According to optB88-vdW on rev-vdW-DF2 geometries, an ordered monolayer of the phosphonic acid C12H11O3P (R-PO(OH)2 → RPO3H* + ½ H2, R = biphenyl-4-yl) on pristine (100) facet of Cu (Γ = 3.94 molecules nm⁻², 2/cell) (remark: not checked against measurements; noisy by about 0.05 eV) has a work function of the bare surface of 4.87 eV.